compound & space group & case & functional & volume [Å³/atom] \\
\hline
monoclinic InCdTi$_{10}$ & C2/m & [100] axis strained uniaxially by -3% & HSE12 & 17.6 \\
orthorhombic Sn$_3$PdBa & Fmm2 & - & r²SCAN+SOC & 27.3 \\